Formula; Space group; Theory; Shortest nearest-neighbor distance [Å]
GeSiN₂O; #8; DFT-PBE; 1.647